First-principles data

| Formula | Space group | Theory | Remark | Energy relative to the composition-weighted average of ZrLi and TiLi in their P4/nmm forms [meV atom⁻¹] |
|---|---|---|---|---|
| ordered Zr0.5Ti0.5Li | Imma, orthorhombic | DFT (PBE) | doubtful: it includes the strain energy of another functional's geometry | 12.35 |